Computed values

We ran r2SCAN, intrinsic part, bands filled at 300 K on orthorhombic Hf3SnN [Cmcm] and found that its unconventional spin Hall conductivity (r²SCAN, spin polarisation along the spin flow) is 197 ħ/e S/cm and its intrinsic spin Hall conductivity calculated with r²SCAN is -790 ħ/e S/cm.
When Fe2P-type Pd2Ge is calculated with r2SCAN, intrinsic part, bands filled at 300 K, the unconventional spin Hall conductivity (r²SCAN, spin polarisation along the spin flow) is 109 ħ/e S/cm and the intrinsic spin Hall conductivity calculated with r²SCAN is 149 ħ/e S/cm.
We ran r2SCAN, intrinsic part, bands filled at 300 K on monoclinic BiTeS3 [P2_1/m] and found that its unconventional spin Hall conductivity (r²SCAN, spin polarisation along the spin flow) is 165 ħ/e S/cm and its intrinsic spin Hall conductivity calculated with r²SCAN is 11 ħ/e S/cm.
When HgPb2Bi2 [I4/mmm] is calculated with r2SCAN, intrinsic part, bands filled at 300 K, the unconventional spin Hall conductivity (r²SCAN, spin polarisation along the spin flow) is 111 ħ/e S/cm and the intrinsic spin Hall conductivity calculated with r²SCAN is 521 ħ/e S/cm.
When tetragonal TlBi2Te [P4/mmm] is calculated with r2SCAN, intrinsic part, bands filled at 300 K, the unconventional spin Hall conductivity (r²SCAN, spin polarisation along the spin flow) is 159 ħ/e S/cm and the intrinsic spin Hall conductivity calculated with r²SCAN is 127 ħ/e S/cm.
When tetragonal Sc5Zn2Sb [I4/mcm] is calculated with r2SCAN, intrinsic part, bands filled at 300 K, the unconventional spin Hall conductivity (r²SCAN, spin polarisation along the spin flow) is 4 ħ/e S/cm and the intrinsic spin Hall conductivity calculated with r²SCAN is -16 ħ/e S/cm.
We ran r2SCAN, intrinsic part, bands filled at 300 K on L12 Pt3Ag [Pm-3m] and found that its unconventional spin Hall conductivity (r²SCAN, spin polarisation along the spin flow) is 0 ħ/e S/cm and its intrinsic spin Hall conductivity calculated with r²SCAN is 637 ħ/e S/cm.
We ran r2SCAN, intrinsic part, bands filled at 300 K on As6O6S2 [P-1] and found that its unconventional spin Hall conductivity (r²SCAN, spin polarisation along the spin flow) is 0 ħ/e S/cm and its intrinsic spin Hall conductivity calculated with r²SCAN is 1 ħ/e S/cm.
When Hf5Ga2C3 [R-3m] is calculated with r2SCAN, intrinsic part, bands filled at 300 K, the unconventional spin Hall conductivity (r²SCAN, spin polarisation along the spin flow) is 225 ħ/e S/cm and the intrinsic spin Hall conductivity calculated with r²SCAN is -481 ħ/e S/cm.
When orthorhombic ZrTa3B4 [Pmm2] is calculated with r2SCAN, intrinsic part, bands filled at 300 K, the unconventional spin Hall conductivity (r²SCAN, spin polarisation along the spin flow) is 222 ħ/e S/cm and the intrinsic spin Hall conductivity calculated with r²SCAN is -827 ħ/e S/cm.
We ran r2SCAN, intrinsic part, bands filled at 300 K on orthorhombic YTa2N4 [Cmcm] and found that its unconventional spin Hall conductivity (r²SCAN, spin polarisation along the spin flow) is 73 ħ/e S/cm and its intrinsic spin Hall conductivity calculated with r²SCAN is -17 ħ/e S/cm.
When rhombohedral Pd3S2 [R32] is calculated with r2SCAN, intrinsic part, bands filled at 300 K, the unconventional spin Hall conductivity (r²SCAN, spin polarisation along the spin flow) is 177 ħ/e S/cm and the intrinsic spin Hall conductivity calculated with r²SCAN is 118 ħ/e S/cm.
When tetragonal GaGeBi [I4mm] is calculated with r2SCAN, intrinsic part, bands filled at 300 K, the unconventional spin Hall conductivity (r²SCAN, spin polarisation along the spin flow) is 386 ħ/e S/cm and the intrinsic spin Hall conductivity calculated with r²SCAN is 448 ħ/e S/cm.
When monoclinic Hf2Ti2N3 [C2/m] is calculated with r2SCAN, intrinsic part, bands filled at 300 K, the unconventional spin Hall conductivity (r²SCAN, spin polarisation along the spin flow) is 137 ħ/e S/cm and the intrinsic spin Hall conductivity calculated with r²SCAN is -197 ħ/e S/cm.
When tetragonal Sr4Nb3O10 [I4/mmm] is calculated with r2SCAN, intrinsic part, bands filled at 300 K, the unconventional spin Hall conductivity (r²SCAN, spin polarisation along the spin flow) is 9 ħ/e S/cm and the intrinsic spin Hall conductivity calculated with r²SCAN is 38 ħ/e S/cm.
When ScSeS [Cmcm] is calculated with r2SCAN, intrinsic part, bands filled at 300 K, the unconventional spin Hall conductivity (r²SCAN, spin polarisation along the spin flow) is 11 ħ/e S/cm and the intrinsic spin Hall conductivity calculated with r²SCAN is -5 ħ/e S/cm.
When monoclinic Bi4Sb3S [Pm] is calculated with r2SCAN, intrinsic part, bands filled at 300 K, the unconventional spin Hall conductivity (r²SCAN, spin polarisation along the spin flow) is 283 ħ/e S/cm and the intrinsic spin Hall conductivity calculated with r²SCAN is 220 ħ/e S/cm.
We ran r2SCAN, intrinsic part, bands filled at 300 K on D8m W5Si3 and found that its unconventional spin Hall conductivity (r²SCAN, spin polarisation along the spin flow) is 160 ħ/e S/cm and its intrinsic spin Hall conductivity calculated with r²SCAN is -160 ħ/e S/cm.
We ran r2SCAN, intrinsic part, bands filled at 300 K on orthorhombic MgSn2Bi2 [Cmc2_1] and found that its unconventional spin Hall conductivity (r²SCAN, spin polarisation along the spin flow) is 102 ħ/e S/cm and its intrinsic spin Hall conductivity calculated with r²SCAN is 471 ħ/e S/cm.
When rhombohedral Ni2Bi3 [R-3c] is calculated with r2SCAN, intrinsic part, bands filled at 300 K, the unconventional spin Hall conductivity (r²SCAN, spin polarisation along the spin flow) is 172 ħ/e S/cm and the intrinsic spin Hall conductivity calculated with r²SCAN is 518 ħ/e S/cm.
When tetragonal NbPd6In [P4/mmm] is calculated with r2SCAN, intrinsic part, bands filled at 300 K (remark: two meshes differ by 32), the unconventional spin Hall conductivity (r²SCAN, spin polarisation along the spin flow) is 39 ħ/e S/cm.
We ran r2SCAN, intrinsic part, bands filled at 300 K on orthorhombic La3Ni3Zn [Cmcm] and found that its unconventional spin Hall conductivity (r²SCAN, spin polarisation along the spin flow) is 129 ħ/e S/cm and its intrinsic spin Hall conductivity calculated with r²SCAN is 166 ħ/e S/cm.
We ran r2SCAN, intrinsic part, bands filled at 300 K on orthorhombic Ag3Au2Sn [Fddd] and found that its unconventional spin Hall conductivity (r²SCAN, spin polarisation along the spin flow) is 109 ħ/e S/cm and its intrinsic spin Hall conductivity calculated with r²SCAN is 220 ħ/e S/cm.
We ran r2SCAN, intrinsic part, bands filled at 300 K on monoclinic RhTh3Te2 [C2/m] and found that its unconventional spin Hall conductivity (r²SCAN, spin polarisation along the spin flow) is 79 ħ/e S/cm and its intrinsic spin Hall conductivity calculated with r²SCAN is -160 ħ/e S/cm.
When rhombohedral Ni3S2 is calculated with r2SCAN, intrinsic part, bands filled at 300 K, the unconventional spin Hall conductivity (r²SCAN, spin polarisation along the spin flow) is 37 ħ/e S/cm and the intrinsic spin Hall conductivity calculated with r²SCAN is 48 ħ/e S/cm.
When orthorhombic Y4GeTe3 [Cmmm] is calculated with r2SCAN, intrinsic part, bands filled at 300 K, the unconventional spin Hall conductivity (r²SCAN, spin polarisation along the spin flow) is 19 ħ/e S/cm and the intrinsic spin Hall conductivity calculated with r²SCAN is -30 ħ/e S/cm.
We ran r2SCAN, intrinsic part, bands filled at 300 K on Ir3Sn7 [Im-3m] and found that its unconventional spin Hall conductivity (r²SCAN, spin polarisation along the spin flow) is 0 ħ/e S/cm and its intrinsic spin Hall conductivity calculated with r²SCAN is 59 ħ/e S/cm.
We ran r2SCAN, intrinsic part, bands filled at 300 K on hexagonal Y5CuPb3 [P6_3/mcm] and found that its unconventional spin Hall conductivity (r²SCAN, spin polarisation along the spin flow) is 72 ħ/e S/cm and its intrinsic spin Hall conductivity calculated with r²SCAN is -132 ħ/e S/cm.
When hexagonal YPdAl [P-62m] is calculated with r2SCAN, intrinsic part, bands filled at 300 K, the unconventional spin Hall conductivity (r²SCAN, spin polarisation along the spin flow) is 54 ħ/e S/cm and the intrinsic spin Hall conductivity calculated with r²SCAN is 314 ħ/e S/cm.